First-principles data

[PBEsol] La2CuZnSi2 (P-6m2): elastic tensor component C33 = 104.4 GPa, elastic tensor component C44 = 49.13 GPa, polycrystalline Poisson's ratio ν (Hill average) = 0.269, polycrystalline longitudinal elastic wave velocity v_l = 4.922 km/s, transverse elastic wave velocity in the polycrystal = 2.766 km/s, Debye temperature (elastic) = 330.7 K
[LDA] MnFe2Co3 (Cmmm), (100)-oriented surface, 8.3 Å thick film: density of electronic states g(E) within roughly 0.2 eV on either side of the Fermi level = 1.297 states/eV per atom, spin polarization near E_F = -34.74 %, maximum spin magnetic moment on a single atom = 3.809 μB
[PBEsol] Rb2WClBr5 (I4mm): average volume per atom = 30.2 A^3/atom
[r²SCAN] Ca2Ir4ZnGa3 (P-4m2), neutral Ga vacancy (4-fold site), 30-atom cell, from the pure elements (remark: doubtful: it includes the strain energy of another functional's geometry): defect formation energy = 3.06 eV
[HSEsol] InAlSe2 (C2/c), (001)-oriented surface, 22.1 Å thick film: theoretical bandgap = 1.17 eV
[TM] La3SeS2 (P-3m1), neutral La interstitial, simulation box of 24 atoms: density of electronic states g(E) within roughly 0.4 eV on either side of the Fermi level = 0.531 states/eV per atom
[SCAN+rVV10] MgCd5SeTe5 (Pm), substitutional As impurity at the Te site (site 1 of 5), 1 out of 10 (remark: doubtful: it includes the strain energy of another functional's geometry): substitution energy = 1.50 eV
[HISS] ZrSn2S5Se (Cm), 2D slab, 1-layer: E_vac − E_VBM = 7.18 eV
[r²SCAN] alpha-silver vanadium trioxide (C2/c), (001)-oriented surface, 5.3 Å thick film: E_surf = 0.48 J m-2
[PBEsol] RbMg4Sb3 (R-3m), neutral Mg vacancy (3-fold site), vs. pure elements, 32 atoms/cell: defect formation energy = 2.39 eV
[MACE-MPA-0 (machine-learned potential)] MgIr2In (Fm-3m), (110)-oriented surface, 6.7 Å thick film: E_surf = 1.57 J m-2
[N12] YZnGa3 (I4mm): density of electronic states g(E) within roughly 0.2 eV on either side of the Fermi level = 0.236 states/eV per atom